Q: What does GGA-PBEsol give for tetragonal ZrTi4C4 (I4/m)?
A: The formation energy is -0.87 eV/atom.

Q: What does vdW-DF-cx give for orthorhombic TaW2 (Cmmm) (remark: doubtful: it includes the strain energy of another functional's geometry)?
A: The formation energy is -0.10 eV/atom.

Task: estimate the rev-vdW-DF2 result for trigonal MgPb2I6 (P-31m).
Answer: formation energy -1.10 eV/atom

Task: estimate the GGA-PBEsol result for trigonal Cd3YLa2 (P-3m1).
Answer: formation energy -0.32 eV/atom

Q: What does r²SCAN give for monoclinic Ga6CuZn2Ti3 (C2/m)?
A: The formation energy is -0.42 eV/atom.

Task: estimate the LDA result for rhombohedral TlLi2SbBr6 (R-3).
Answer: formation energy -1.27 eV/atom

Task: estimate the OFR2 result for monoclinic Sc4TeSe5 (C2).
Answer: formation energy -1.71 eV/atom

Q: What does r²SCAN give for trigonal Zn2AgAu2Sr (P-3m1)?
A: The formation energy is -0.45 eV/atom.

Task: estimate the LDA result for trigonal AlGa5N2P4 (P3m1) (remark: doubtful: it includes the strain energy of another functional's geometry).
Answer: formation energy -0.31 eV/atom

Task: estimate the GGA-PBEsol result for La2ZnSi (Amm2).
Answer: formation energy -0.52 eV/atom

Q: What does GGA-PBEsol give for monoclinic AuGeAs2 (C2/m)?
A: The formation energy is 0.01 eV/atom.

Task: estimate the HSE06 result for tetragonal V2Hf2C3 (I4/mmm) (remark: doubtful: it includes the strain energy of another functional's geometry).
Answer: formation energy -0.59 eV/atom

Q: What does HSE06 give for tetragonal Ag2Au4Y (I4/mmm)?
A: The formation energy is -0.39 eV/atom.

Task: estimate the HSE06 result for triclinic Sr2Li2BrCl5 (P1).
Answer: formation energy -2.30 eV/atom

Task: estimate the r2SCAN+SOC result for monoclinic Sb4S5Te (C2/m).
Answer: formation energy -0.18 eV/atom

Task: estimate the GGA-PBEsol result for rhombohedral RhFeF6 (R-3).
Answer: formation energy -1.82 eV/atom

Q: What does vdW-DF give for Ba2Zn2SiPb (P-6m2)?
A: The formation energy is -0.45 eV/atom.

Task: estimate the OFR2 result for trigonal In2PdY3 (P-3m1).
Answer: formation energy -0.62 eV/atom

Q: What does GGA-PBEsol give for rhombohedral MgCd6Se3Te4 (R3m)?
A: The formation energy is -0.52 eV/atom.

Task: estimate the HSE06 result for cubic RuSi2 (Fm-3m).
Answer: formation energy -0.30 eV/atom
When RuSi2 (phase not stated) is measured, the formation enthalpy is -16 kcal/mol, or -0.231 eV/atom (298 K).

Task: estimate the r2SCAN+D3(BJ)-ATM result for orthorhombic RuCuW4Ta4 (Cmmm).
Answer: formation energy -0.06 eV/atom

Q: What does r²SCAN give for tetragonal AgLaF4 (P4/mmm)?
A: The formation energy is -3.36 eV/atom.

Task: estimate the r2SCAN+D4 result for monoclinic AlZn2AgS3O (Cm).
Answer: formation energy -1.17 eV/atom

Task: estimate the mBEEF result for LaCuGe (P-6m2).
Answer: formation energy -0.70 eV/atom

Q: What does PET-MAD-S 1.6 (machine-learned potential) give for monoclinic NaKGe2H6 (Pm) (remark: doubtful: it relaxed to a cell whose proportions differ from the given one's by over 8%)?
A: The formation energy is -0.09 eV/atom.

Q: What does optB88-vdW give for trigonal Al2CuNi (P3m1)?
A: The formation energy is -0.12 eV/atom.

Q: What does HSE06 give for tetragonal Pd4Nb (I4/m)?
A: The formation energy is -0.48 eV/atom.

Task: estimate the optB86b-vdW result for rhombohedral NbScMg2O6 (R3) (remark: doubtful: it includes the strain energy of another functional's geometry).
Answer: formation energy -3.12 eV/atom

Task: estimate the r²SCAN result for cubic Ge3P4 (P-43m).
Answer: formation energy 0.02 eV/atom

Task: estimate the r2SCAN+rVV10 result for orthorhombic Ag3Ca2 (Immm).
Answer: formation energy -0.26 eV/atom

Task: estimate the LDA result for Ba2HgO2Cl2 (C2/m) (remark: doubtful: it includes the strain energy of another functional's geometry).
Answer: formation energy -2.29 eV/atom

Task: estimate the PET-OMAD-S (machine-learned potential) result for trigonal V2TaSiC4 (P3m1).
Answer: formation energy 0.08 eV/atom